a single Ni adatom on W(110) under 3% of biaxial compression by RPBE (remark: not checked against measurements) -> minimum activation energy for surface diffusion by hopping 0.457 eV